Relaxed structures from a DFT study of Mo(CH2CHCHCH2)3 adsorbed on Mo(110) precovered with 9.1 CO per nm²

They can include metastable forms and reference structures, such as a clean host or a free molecule. Learned potentials proposed many of the starting structures, and made any amorphous part.

A slab (C28H18Mo101O16), relaxed in rev-vdW-DF2 with the first 50 atoms held:
163
Lattice="13.6343 0 0 -4.5448 12.8545 0 0 0 27.5" pbc="T T F"
Mo 0 0 6
Mo 2.727 0 6
Mo 5.454 0 6
Mo 8.181 0 6
Mo 10.907 0 6
Mo -0.909 2.571 6
Mo 1.818 2.571 6
Mo 4.545 2.571 6
Mo 7.272 2.571 6
Mo 9.998 2.571 6
Mo -1.818 5.142 6
Mo 0.909 5.142 6
Mo 3.636 5.142 6
Mo 6.363 5.142 6
Mo 9.089 5.142 6
Mo -2.727 7.713 6
Mo 0 7.713 6
Mo 2.727 7.713 6
Mo 5.454 7.713 6
Mo 8.181 7.713 6
Mo -3.636 10.284 6
Mo -0.909 10.284 6
Mo 1.818 10.284 6
Mo 4.545 10.284 6
Mo 7.272 10.284 6
Mo 0.909 1.286 8.226
Mo 3.636 1.286 8.226
Mo 6.363 1.286 8.226
Mo 9.089 1.286 8.226
Mo 11.816 1.286 8.226
Mo 0 3.856 8.226
Mo 2.727 3.856 8.226
Mo 5.454 3.856 8.226
Mo 8.181 3.856 8.226
Mo 10.907 3.856 8.226
Mo -0.909 6.427 8.226
Mo 1.818 6.427 8.226
Mo 4.545 6.427 8.226
Mo 7.272 6.427 8.226
Mo 9.999 6.427 8.226
Mo -1.818 8.998 8.226
Mo 0.909 8.998 8.226
Mo 3.636 8.998 8.226
Mo 6.363 8.998 8.226
Mo 9.089 8.998 8.226
Mo -2.727 11.569 8.226
Mo 0 11.569 8.226
Mo 2.727 11.569 8.226
Mo 5.454 11.569 8.226
Mo 8.181 11.569 8.226
Mo 2.72 0.012 10.442
Mo 10.89 0.012 10.389
Mo 1.854 2.572 10.438
Mo 4.572 2.587 10.433
Mo 7.302 2.57 10.435
Mo 10.006 2.561 10.446
Mo -1.808 5.139 10.432
Mo 6.386 5.17 10.444
Mo 0.002 7.712 10.425
Mo 4.514 10.241 10.412
Mo 1.798 10.307 10.442
Mo 9.975 10.282 10.446
Mo 9.073 12.834 10.431
Mo 5.43 0.02 10.457
Mo -0.888 2.568 10.478
Mo 0.91 5.131 10.492
Mo 3.636 5.139 10.473
Mo 9.116 5.168 10.455
Mo -2.72 7.719 10.479
Mo 2.724 7.688 10.483
Mo 5.471 7.696 10.454
Mo 8.176 7.739 10.464
Mo -0.928 10.281 10.462
Mo 7.252 10.286 10.457
Mo 3.607 12.838 10.459
Mo 0.02 3.846 12.618
Mo 5.485 3.842 12.587
Mo 1.86 6.448 12.614
Mo 9.989 6.422 12.604
Mo -1.846 9 12.593
Mo 3.663 9.027 12.585
Mo 6.334 9.089 12.581
Mo 2.718 11.585 12.613
Mo 8.157 11.571 12.633
Mo 0.933 1.302 12.733
Mo 3.632 1.271 12.735
Mo 6.357 1.26 12.682
Mo 9.121 1.326 12.682
Mo 11.853 1.31 12.691
Mo 8.17 3.821 12.668
Mo 2.787 3.871 12.675
Mo 10.911 3.862 12.67
Mo -0.899 6.426 12.74
Mo 7.306 6.436 12.671
Mo 0.9 9.001 12.662
Mo 9.036 8.983 12.682
Mo -2.748 11.543 12.69
Mo -0.005 11.548 12.694
Mo 5.41 11.634 12.683
Mo 4.547 6.403 12.766
C 4.475 2.778 14.171
C 4.372 10.569 14.151
C -4.144 12.713 14.24
C 1.409 2.323 14.417
C 7.221 3.788 14.439
C 10.217 4.531 14.438
C -0.138 5.437 14.363
C 3.083 5.6 14.446
H 6.468 7.202 14.37
C -1.733 7.339 14.359
C 7.779 9.733 14.45
C -2.166 10.667 14.408
C 0.785 10.875 14.444
C 6.238 12.393 14.376
C 12.052 2.302 14.465
C 1.303 8.271 14.484
C 3.652 0.365 14.559
C 6.778 0.594 14.558
C 8.736 7.369 14.637
C 9.206 1.833 14.66
H 2.866 4.541 14.736
H 6.714 9.414 14.684
H 2.24 6.17 14.873
C 7.401 6.777 14.877
H 7.882 10.728 14.906
H 9.585 6.769 14.983
C 8.805 8.813 15.007
C 4.355 5.985 15.114
O 4.157 10.32 15.307
O 4.444 2.898 15.364
H 7.31 5.825 15.417
H 9.752 9.225 15.357
O -4.298 12.536 15.409
O 1.563 2.633 15.537
O 0.103 5.165 15.481
H 4.978 5.154 15.46
O -2.003 7.562 15.487
H 3.821 8.026 15.469
O -2.032 10.38 15.539
O 6.467 12.49 15.528
O 12.207 2.558 15.592
O 6.972 3.788 15.589
O 10.034 4.773 15.574
O 1.403 8.025 15.624
O 1.018 10.791 15.586
O 3.604 0.172 15.702
O 6.882 0.354 15.688
C 4.542 7.239 15.697
O 9.283 1.983 15.803
Mo 7.704 7.878 16.643
C 5.496 7.554 16.746
H 5.14 8.411 17.335
H 5.684 6.667 17.389
H 7.759 10.735 17.387
H 9.305 9.797 17.648
C 8.207 9.777 17.664
H 9.876 7.435 17.97
C 8.905 6.949 18.157
H 8.991 5.867 18.286
C 7.52 8.984 18.637
C 7.871 7.644 18.891
H 6.568 9.337 19.04
H 7.159 7.046 19.468

A slab (C28H18Mo101O16), relaxed in rev-vdW-DF2 with the first 50 atoms held:
163
Lattice="13.6343 0 0 -4.5448 12.8545 0 0 0 27.5" pbc="T T F"
Mo 0 0 6
Mo 2.727 0 6
Mo 5.454 0 6
Mo 8.181 0 6
Mo 10.907 0 6
Mo -0.909 2.571 6
Mo 1.818 2.571 6
Mo 4.545 2.571 6
Mo 7.272 2.571 6
Mo 9.998 2.571 6
Mo -1.818 5.142 6
Mo 0.909 5.142 6
Mo 3.636 5.142 6
Mo 6.363 5.142 6
Mo 9.089 5.142 6
Mo -2.727 7.713 6
Mo 0 7.713 6
Mo 2.727 7.713 6
Mo 5.454 7.713 6
Mo 8.181 7.713 6
Mo -3.636 10.284 6
Mo -0.909 10.284 6
Mo 1.818 10.284 6
Mo 4.545 10.284 6
Mo 7.272 10.284 6
Mo 0.909 1.286 8.226
Mo 3.636 1.286 8.226
Mo 6.363 1.286 8.226
Mo 9.089 1.286 8.226
Mo 11.816 1.286 8.226
Mo 0 3.856 8.226
Mo 2.727 3.856 8.226
Mo 5.454 3.856 8.226
Mo 8.181 3.856 8.226
Mo 10.907 3.856 8.226
Mo -0.909 6.427 8.226
Mo 1.818 6.427 8.226
Mo 4.545 6.427 8.226
Mo 7.272 6.427 8.226
Mo 9.999 6.427 8.226
Mo -1.818 8.998 8.226
Mo 0.909 8.998 8.226
Mo 3.636 8.998 8.226
Mo 6.363 8.998 8.226
Mo 9.089 8.998 8.226
Mo -2.727 11.569 8.226
Mo 0 11.569 8.226
Mo 2.727 11.569 8.226
Mo 5.454 11.569 8.226
Mo 8.181 11.569 8.226
Mo 2.736 0.021 10.448
Mo 5.451 -0.001 10.437
Mo 10.9 0.023 10.418
Mo 7.275 2.568 10.434
Mo -1.812 5.134 10.443
Mo 6.375 5.165 10.434
Mo 9.106 5.157 10.448
Mo -0.002 7.705 10.426
Mo -0.925 10.264 10.443
Mo 4.545 10.27 10.405
Mo 9.984 10.273 10.441
Mo 3.615 12.841 10.441
Mo -0.911 2.584 10.453
Mo 1.817 2.594 10.452
Mo 4.553 2.555 10.454
Mo 9.994 2.569 10.451
Mo 3.644 5.137 10.476
Mo 0.911 5.169 10.47
Mo -2.723 7.707 10.482
Mo 2.729 7.694 10.466
Mo 5.457 7.704 10.455
Mo 8.176 7.732 10.455
Mo 1.821 10.289 10.45
Mo 7.272 10.295 10.453
Mo 9.079 12.851 10.458
Mo 3.634 1.271 12.617
Mo 2.747 3.85 12.614
Mo 9.981 6.427 12.615
Mo 1.886 6.474 12.636
Mo -1.822 9.007 12.609
Mo 0.924 8.983 12.64
Mo 6.338 9.066 12.579
Mo 8.14 11.528 12.61
Mo 2.73 11.565 12.605
Mo 5.39 11.587 12.609
Mo 11.808 1.232 12.698
Mo 0.917 1.256 12.688
Mo 6.384 1.252 12.681
Mo 9.088 1.305 12.684
Mo 0.026 3.835 12.693
Mo 5.425 3.784 12.658
Mo 8.14 3.841 12.67
Mo 10.908 3.847 12.735
Mo -0.877 6.433 12.741
Mo 7.271 6.447 12.66
Mo 3.676 9.024 12.656
Mo 9.037 8.981 12.684
Mo -2.748 11.526 12.66
Mo 0.047 11.606 12.657
Mo 4.513 6.414 12.752
C 4.44 2.916 14.219
C 9.667 4.397 14.331
C -1.946 7.249 14.277
C 1.722 0.528 14.41
C 12.514 0.468 14.428
C 7.132 0.568 14.446
C 1.019 3.223 14.35
C 7.095 3.561 14.407
C 2.993 9.706 14.437
C 7.772 9.692 14.448
C -2.441 10.675 14.445
C 11.925 3.406 14.464
C 0.032 5.866 14.454
H 6.41 7.139 14.498
C 0.276 9.174 14.55
C 9.798 1.415 14.591
C 3.112 5.986 14.61
C 8.671 7.29 14.591
H 6.702 9.357 14.645
C 5.358 11.41 14.63
C 0.042 12.174 14.609
H 2.709 4.996 14.888
C 7.358 6.689 14.904
H 9.528 6.68 14.902
H 2.399 6.765 14.947
H 7.865 10.678 14.935
C 8.759 8.727 14.999
O 4.168 2.606 15.336
H 7.308 5.679 15.327
C 4.399 6.137 15.312
H 9.729 9.097 15.325
O -2.206 7.468 15.417
O 12.686 0.15 15.547
O 1.349 3.158 15.476
O 9.534 4.603 15.493
H 4.953 5.21 15.493
O 7.33 0.281 15.561
O 1.947 0.445 15.554
O 12.124 3.312 15.611
O 6.92 3.502 15.572
O 0.294 5.769 15.59
O 2.806 10.01 15.555
O -2.385 10.438 15.595
O 9.955 1.492 15.738
O 0.074 9.172 15.692
O 5.381 11.319 15.786
O 0.045 12.362 15.75
H 4.111 8.131 16.002
C 4.729 7.234 16.089
Mo 7.897 7.685 16.705
C 5.758 7.264 17.106
H 5.991 6.256 17.51
H 9.531 9.644 17.556
H 7.92 10.505 17.57
H 10.251 7.284 17.691
C 8.451 9.563 17.732
H 5.499 7.965 17.911
H 9.471 5.67 18.04
C 9.334 6.752 17.988
C 7.958 8.698 18.761
C 8.393 7.367 18.896
H 7.06 8.987 19.313
H 7.793 6.715 19.538

A slab (C28H18Mo101O16), relaxed in rev-vdW-DF2 with the first 50 atoms held:
163
Lattice="13.6343 0 0 -4.5448 12.8545 0 0 0 27.5" pbc="T T F"
Mo 0 0 6
Mo 2.727 0 6
Mo 5.454 0 6
Mo 8.181 0 6
Mo 10.907 0 6
Mo -0.909 2.571 6
Mo 1.818 2.571 6
Mo 4.545 2.571 6
Mo 7.272 2.571 6
Mo 9.998 2.571 6
Mo -1.818 5.142 6
Mo 0.909 5.142 6
Mo 3.636 5.142 6
Mo 6.363 5.142 6
Mo 9.089 5.142 6
Mo -2.727 7.713 6
Mo 0 7.713 6
Mo 2.727 7.713 6
Mo 5.454 7.713 6
Mo 8.181 7.713 6
Mo -3.636 10.284 6
Mo -0.909 10.284 6
Mo 1.818 10.284 6
Mo 4.545 10.284 6
Mo 7.272 10.284 6
Mo 0.909 1.286 8.226
Mo 3.636 1.286 8.226
Mo 6.363 1.286 8.226
Mo 9.089 1.286 8.226
Mo 11.816 1.286 8.226
Mo 0 3.856 8.226
Mo 2.727 3.856 8.226
Mo 5.454 3.856 8.226
Mo 8.181 3.856 8.226
Mo 10.907 3.856 8.226
Mo -0.909 6.427 8.226
Mo 1.818 6.427 8.226
Mo 4.545 6.427 8.226
Mo 7.272 6.427 8.226
Mo 9.999 6.427 8.226
Mo -1.818 8.998 8.226
Mo 0.909 8.998 8.226
Mo 3.636 8.998 8.226
Mo 6.363 8.998 8.226
Mo 9.089 8.998 8.226
Mo -2.727 11.569 8.226
Mo 0 11.569 8.226
Mo 2.727 11.569 8.226
Mo 5.454 11.569 8.226
Mo 8.181 11.569 8.226
Mo 0.005 0.006 10.443
Mo 10.915 0.005 10.428
Mo 4.511 2.559 10.408
Mo 9.996 2.58 10.443
Mo 12.728 2.553 10.43
Mo 11.819 5.114 10.417
Mo -2.711 7.71 10.409
Mo 0.023 7.723 10.441
Mo 8.203 7.742 10.413
Mo -3.626 10.292 10.42
Mo 1.83 10.274 10.433
Mo 4.54 10.266 10.44
Mo 7.279 10.293 10.442
Mo -1.844 12.839 10.402
Mo 3.658 12.842 10.42
Mo 1.806 2.57 10.459
Mo 7.245 2.579 10.496
Mo 0.927 5.145 10.453
Mo 3.657 5.104 10.506
Mo 9.053 5.17 10.461
Mo 2.768 7.696 10.521
Mo 5.491 7.725 10.467
Mo -0.886 10.288 10.474
Mo 0.905 12.842 10.456
Mo 6.337 5.176 10.559
Mo 10.853 3.831 12.541
Mo 3.59 1.233 12.6
Mo 6.309 1.199 12.569
Mo 8.133 3.836 12.622
Mo -0.922 6.43 12.634
Mo 10.092 6.426 12.562
Mo 6.382 9.026 12.607
Mo 0.007 11.55 12.611
Mo 2.73 11.552 12.647
Mo 5.431 11.566 12.639
Mo 0.907 1.28 12.689
Mo 9.068 1.282 12.667
Mo 11.788 1.279 12.679
Mo 5.208 3.591 12.719
Mo -0.034 3.852 12.689
Mo 2.644 3.922 12.748
Mo 1.839 6.46 12.653
Mo 1.003 8.927 12.733
Mo -1.757 9.04 12.687
Mo 3.639 9.005 12.675
Mo 9.182 9.116 12.684
Mo -2.701 11.616 12.674
Mo 8.171 11.598 12.7
Mo 7.57 6.685 12.762
Mo 4.679 6.417 12.865
C 6.439 5.151 13.385
O 6.681 4.12 14.205
C 7.854 9.882 14.207
C -0.818 9.978 14.24
C 8.021 1.74 14.324
C -1.198 4.311 14.289
C 1.279 4.571 14.281
C 1.775 12.103 14.334
C 10.803 1.903 14.356
C 4.905 8.303 14.416
O 3.986 4.04 14.518
C -1.477 7.049 14.455
C 10.203 9.124 14.466
C 4.67 11.779 14.499
C 7.605 12.417 14.48
C 3.671 1.274 14.638
C 0.377 1.859 14.566
C 8.925 5.926 14.558
H 5.42 7.233 14.597
C 1.375 7.785 14.601
C -3.04 12.08 14.627
C 4.125 5.333 14.659
C 2.319 8.892 14.726
H 5.785 8.9 14.749
H 9.95 6.321 14.757
H 1.89 6.814 14.779
H 8.905 4.869 14.871
C 7.915 6.74 15.205
H 0.494 7.827 15.241
H 1.903 9.771 15.229
H 8.121 7.805 15.28
C 3.708 8.633 15.261
O 7.614 1.902 15.413
O 12.052 4.407 15.395
O 7.611 9.841 15.381
O -0.565 10.225 15.377
O 1.452 12.308 15.445
O 10.581 2.141 15.483
O 1.237 4.77 15.455
O -1.599 7.155 15.616
O 10.323 9.166 15.628
O 7.473 12.549 15.631
O 0.239 2.027 15.707
O 4.484 11.815 15.654
O 3.709 1.329 15.791
O -3.109 12.161 15.78
H 3.954 9.437 15.975
Mo 4.352 6.697 16.118
C 7.045 6.253 16.209
H 7.031 5.178 16.422
H 6.548 8.211 16.912
H 4.372 3.808 17.004
H 2.694 4.549 16.965
H 1.763 6.391 17.126
C 6.351 7.141 17.068
C 3.747 4.681 17.204
C 2.481 7.168 17.399
H 2.081 8.182 17.399
H 6.285 6.87 18.12
C 4.186 5.607 18.158
C 3.554 6.872 18.267
H 5.104 5.421 18.717
H 4 7.641 18.904

A slab (C28H18Mo101O16), relaxed in rev-vdW-DF2 with the first 50 atoms held:
163
Lattice="13.6343 0 0 -4.5448 12.8545 0 0 0 27.5" pbc="T T F"
Mo 0 0 6
Mo 2.727 0 6
Mo 5.454 0 6
Mo 8.181 0 6
Mo 10.907 0 6
Mo -0.909 2.571 6
Mo 1.818 2.571 6
Mo 4.545 2.571 6
Mo 7.272 2.571 6
Mo 9.998 2.571 6
Mo -1.818 5.142 6
Mo 0.909 5.142 6
Mo 3.636 5.142 6
Mo 6.363 5.142 6
Mo 9.089 5.142 6
Mo -2.727 7.713 6
Mo 0 7.713 6
Mo 2.727 7.713 6
Mo 5.454 7.713 6
Mo 8.181 7.713 6
Mo -3.636 10.284 6
Mo -0.909 10.284 6
Mo 1.818 10.284 6
Mo 4.545 10.284 6
Mo 7.272 10.284 6
Mo 0.909 1.286 8.226
Mo 3.636 1.286 8.226
Mo 6.363 1.286 8.226
Mo 9.089 1.286 8.226
Mo 11.816 1.286 8.226
Mo 0 3.856 8.226
Mo 2.727 3.856 8.226
Mo 5.454 3.856 8.226
Mo 8.181 3.856 8.226
Mo 10.907 3.856 8.226
Mo -0.909 6.427 8.226
Mo 1.818 6.427 8.226
Mo 4.545 6.427 8.226
Mo 7.272 6.427 8.226
Mo 9.999 6.427 8.226
Mo -1.818 8.998 8.226
Mo 0.909 8.998 8.226
Mo 3.636 8.998 8.226
Mo 6.363 8.998 8.226
Mo 9.089 8.998 8.226
Mo -2.727 11.569 8.226
Mo 0 11.569 8.226
Mo 2.727 11.569 8.226
Mo 5.454 11.569 8.226
Mo 8.181 11.569 8.226
Mo 0.009 0 10.446
Mo 5.467 0.018 10.422
Mo 10.915 0.003 10.422
Mo 12.726 2.549 10.425
Mo 4.508 2.558 10.408
Mo 9.993 2.579 10.438
Mo 11.82 5.111 10.415
Mo -2.69 7.721 10.429
Mo 0.024 7.725 10.449
Mo 8.207 7.735 10.422
Mo -3.616 10.289 10.423
Mo 1.818 10.284 10.434
Mo 4.533 10.265 10.441
Mo 7.274 10.291 10.435
Mo -1.832 12.833 10.416
Mo 3.662 12.838 10.422
Mo 1.805 2.568 10.458
Mo 7.251 2.588 10.498
Mo 0.925 5.144 10.452
Mo 3.651 5.11 10.511
Mo 9.059 5.177 10.452
Mo 2.766 7.695 10.526
Mo 5.493 7.726 10.473
Mo -0.885 10.285 10.462
Mo 6.339 5.176 10.557
Mo 10.853 3.829 12.534
Mo 3.594 1.216 12.594
Mo 6.297 1.183 12.564
Mo 8.118 3.826 12.627
Mo -0.911 6.425 12.642
Mo 10.083 6.392 12.564
Mo 6.363 9.028 12.6
Mo 9.127 9.102 12.645
Mo 2.721 11.577 12.647
Mo 5.434 11.559 12.633
Mo 0.911 1.275 12.697
Mo 9.075 1.289 12.664
Mo 11.791 1.274 12.67
Mo 5.197 3.587 12.717
Mo -0.033 3.85 12.693
Mo 2.644 3.92 12.728
Mo 1.834 6.462 12.683
Mo 0.986 8.938 12.722
Mo -1.841 8.966 12.695
Mo 3.628 9.012 12.667
Mo -0.024 11.477 12.693
Mo -2.7 11.591 12.695
Mo 8.172 11.592 12.674
Mo 7.579 6.666 12.763
Mo 4.678 6.408 12.871
C 6.43 5.144 13.391
O 6.663 4.11 14.211
C 8.056 1.776 14.329
C -1.228 4.322 14.276
C 1.215 4.613 14.264
C 8.089 9.743 14.272
C 10.827 1.883 14.361
C 4.912 8.305 14.404
C -2.905 9.309 14.424
C 1.853 12.165 14.38
C 0.32 1.886 14.545
O 3.949 4.015 14.508
C -1.474 7.083 14.454
C -0.462 10.604 14.466
C 4.692 11.751 14.501
C 7.544 12.339 14.461
C 3.727 1.186 14.63
C 4.079 5.314 14.626
C 8.943 5.878 14.556
H 5.427 7.234 14.596
C 1.343 7.869 14.615
C -3.145 12.151 14.599
H 9.981 6.255 14.74
C 2.336 8.932 14.723
H 5.797 8.908 14.734
H 1.79 6.871 14.826
H 8.914 4.819 14.861
C 7.971 6.703 15.242
H 0.451 7.982 15.233
H 1.961 9.834 15.212
H 8.208 7.759 15.325
C 3.718 8.636 15.253
O 7.662 1.952 15.42
O 12.021 4.422 15.382
O 1.214 4.804 15.44
O 7.779 9.788 15.419
O 10.609 2.115 15.489
O 1.64 12.378 15.514
O -1.598 7.144 15.619
O -3.116 9.352 15.577
O -0.496 10.344 15.61
O 7.409 12.477 15.611
O 0.166 2.056 15.684
O 4.511 11.787 15.656
O 3.79 1.214 15.783
O -3.241 12.25 15.75
H 3.976 9.429 15.975
Mo 4.331 6.686 16.087
C 7.071 6.231 16.215
H 7.026 5.155 16.419
H 6.54 8.193 16.878
H 4.316 3.789 16.984
H 2.653 4.563 16.951
C 6.333 7.125 17.036
H 1.753 6.425 17.123
C 3.709 4.673 17.187
C 2.49 7.188 17.386
H 2.108 8.209 17.392
C 4.172 5.595 18.131
H 6.254 6.868 18.092
C 3.567 6.872 18.244
H 5.095 5.395 18.677
H 4.032 7.633 18.877

A slab (C28H18Mo101O16, net moment 0.7 μB), relaxed in rev-vdW-DF2 with the first 50 atoms held:
163
Lattice="13.6343 0 0 -4.5448 12.8545 0 0 0 27.5" pbc="T T F"
Mo 0 0 6
Mo 2.727 0 6
Mo 5.454 0 6
Mo 8.181 0 6
Mo 10.907 0 6
Mo -0.909 2.571 6
Mo 1.818 2.571 6
Mo 4.545 2.571 6
Mo 7.272 2.571 6
Mo 9.998 2.571 6
Mo -1.818 5.142 6
Mo 0.909 5.142 6
Mo 3.636 5.142 6
Mo 6.363 5.142 6
Mo 9.089 5.142 6
Mo -2.727 7.713 6
Mo 0 7.713 6
Mo 2.727 7.713 6
Mo 5.454 7.713 6
Mo 8.181 7.713 6
Mo -3.636 10.284 6
Mo -0.909 10.284 6
Mo 1.818 10.284 6
Mo 4.545 10.284 6
Mo 7.272 10.284 6
Mo 0.909 1.286 8.226
Mo 3.636 1.286 8.226
Mo 6.363 1.286 8.226
Mo 9.089 1.286 8.226
Mo 11.816 1.286 8.226
Mo 0 3.856 8.226
Mo 2.727 3.856 8.226
Mo 5.454 3.856 8.226
Mo 8.181 3.856 8.226
Mo 10.907 3.856 8.226
Mo -0.909 6.427 8.226
Mo 1.818 6.427 8.226
Mo 4.545 6.427 8.226
Mo 7.272 6.427 8.226
Mo 9.999 6.427 8.226
Mo -1.818 8.998 8.226
Mo 0.909 8.998 8.226
Mo 3.636 8.998 8.226
Mo 6.363 8.998 8.226
Mo 9.089 8.998 8.226
Mo -2.727 11.569 8.226
Mo 0 11.569 8.226
Mo 2.727 11.569 8.226
Mo 5.454 11.569 8.226
Mo 8.181 11.569 8.226
Mo 5.446 0.011 10.435
Mo 8.159 0.011 10.443
Mo 7.278 2.572 10.441
Mo -1.813 5.14 10.434
Mo 3.649 5.122 10.439
Mo 0.928 5.173 10.434
Mo 6.387 5.158 10.434
Mo -2.721 7.699 10.436
Mo -0.015 7.733 10.425
Mo 5.436 7.687 10.407
Mo -0.91 10.283 10.433
Mo 1.805 10.299 10.436
Mo 7.29 10.317 10.408
Mo -1.806 12.841 10.433
Mo 0.019 0.024 10.474
Mo 1.818 2.557 10.471
Mo 4.55 2.569 10.465
Mo 10.001 2.571 10.454
Mo 12.709 2.587 10.457
Mo 9.111 5.128 10.452
Mo 2.721 7.722 10.473
Mo 8.175 7.72 10.51
Mo 4.548 10.273 10.503
Mo 9.994 10.263 10.451
Mo 6.35 12.849 10.459
Mo 0.933 1.284 12.599
Mo -0.908 6.422 12.636
Mo 1.789 6.416 12.592
Mo 4.558 6.42 12.598
Mo 7.257 6.404 12.585
Mo 3.618 8.998 12.588
Mo 9.093 8.983 12.592
Mo 5.439 11.555 12.593
Mo 8.183 11.557 12.617
Mo 3.621 1.259 12.653
Mo 6.377 1.29 12.707
Mo 9.079 1.271 12.684
Mo 11.795 1.272 12.659
Mo -0.021 3.808 12.677
Mo 5.415 3.794 12.688
Mo 2.703 3.916 12.701
Mo 8.161 3.859 12.685
Mo 10.888 3.855 12.716
Mo 10.021 6.412 12.702
Mo -1.818 9.008 12.676
Mo 0.888 8.987 12.685
Mo -2.7 11.583 12.687
Mo -0.015 11.566 12.671
Mo 2.689 11.574 12.684
Mo 6.357 8.996 12.826
C -0.805 2.64 14.091
C 4.485 2.712 14.102
C 5.441 7.782 14.139
C 7.245 10.246 14.105
C 9.869 0.559 14.4
C 7.251 4.429 14.414
C 9.124 7.098 14.372
C 1.626 8.244 14.419
C 3.473 10.815 14.378
C -3.074 12.508 14.446
C 1.889 4.537 14.453
C -2.507 9.556 14.501
C 6.979 0.838 14.596
C 10.212 4.187 14.602
C -1.238 6.591 14.648
C 0.302 11.206 14.659
O 12.467 1.734 14.85
O 3.895 1.917 14.848
O 7.779 10.995 14.929
O 4.912 7.09 14.987
O 1.33 0.069 15.53
O 10.116 0.227 15.5
O 6.949 4.703 15.512
O 8.776 7.362 15.465
O 1.942 7.942 15.505
O 3.765 10.514 15.475
O 1.6 4.793 15.556
O -2.785 9.656 15.633
O 7.119 0.707 15.743
O 10.026 4.27 15.747
O -1.357 6.654 15.797
O 0.41 11.074 15.805
H 5.963 10.981 16.713
H 7.62 9.136 16.76
H 9.112 10.757 16.991
H 7.345 12.582 17.102
C 6.959 9.289 17.614
C 6.016 10.333 17.585
C 9.336 11.015 18.024
C 12.306 0.017 18.064
H 11.923 0.941 18.5
C 8.947 12.311 18.521
H 10.055 9.062 18.581
H 4.661 11.537 18.747
C 7.128 8.554 18.819
C 5.287 10.645 18.757
H 7.941 7.829 18.865
C 9.849 10.078 18.918
H -4.109 12.773 19.323
H 6.244 8.257 19.39
H 4.926 9.845 19.411
Mo 7.509 10.73 19.36
H -3.275 10.402 19.825
H 10.632 0.213 20.483
C 6.462 12.104 20.828
H 13.018 0.044 21.266
H 5.707 11.502 21.341
C 7.819 12.025 21.26
H 8.005 8.629 21.441
C 7.54 9.611 21.358
C 8.357 10.757 21.542
H 6.489 9.635 21.665
H 9.421 10.665 21.765
